According to r²SCAN, Ag2InGa6 [C2/m] has a ρλ product along the least favorable axis of 14.3 ×10⁻¹⁶ Ω m².
At the r²SCAN level, Zr4Ru3Rh [Pmmm] shows an elastic shear modulus of 68.6 GPa, an elastic modulus of 183 GPa, a ν of 0.34, a ρ of 9.20 g/cm3, a modulus of hydrostatic compression of 187 GPa and a universal anisotropy index A^U of 0.11.
According to r²SCAN, TiNiPt2 [P4/mmm] has an EFG tensor eigenvalue Vzz for Ti of -1.16 ×10²¹ V/m², an EFG asymmetry parameter η at the Ti site of 0.00, a magnitude of the Ti quadrupole coupling constant of 6.91 MHz, a highest ν_NQR(Ti) of 1.48 MHz, an EFG tensor eigenvalue Vzz for Ni of -2.76 ×10²¹ V/m² and an EFG asymmetry parameter η at the Ni site of 0.00.
At the r2SCAN+rVV10 level, C16H20Cl2FeMnN6O2 [P-1] shows a C24 of -0.7 GPa, a C25 of 0.3 GPa, a C26 of 0.9 GPa, a C34 of 2.9 GPa, a C35 of 0.3 GPa and a C36 of -1.3 GPa.
At the r²SCAN level, Pd7SnSb2 [I4/mmm] shows a Drude plasma energy ħΩ_p of 4.11 eV, a square root of the mean-square Fermi velocity of 6.57 ×10⁵ m/s, a product of electrical resistivity ρ and carrier mean free path λ of 20.8 ×10⁻¹⁶ Ω m², a min. plasma freq. of 3.99 eV, a maximum Drude plasma frequency of 4.34 eV and an electrical resistivity times electron mean free path (ρ·λ) for transport along the best axis of 19.4 ×10⁻¹⁶ Ω m².
According to r2SCAN+U+rVV10, K2MnGeBr6 [R-3] has a calculated minimum direct band gap of 2.74 eV.
At the r2SCAN+rVV10 level, ZnIn3AsTe4 [P1] shows a C11 of 49.6 GPa, a C12 of 27.6 GPa, a C13 of 26.1 GPa, a C22 of 63.0 GPa, a C23 of 17.4 GPa and a C33 of 60.2 GPa.
According to r2SCAN+rVV10, RhBi3Te [P21/m] has a real part ε1 of the complex permittivity for 633 nm light of 6.6 and an imaginary part of the dielectric function at 633 nm of 22.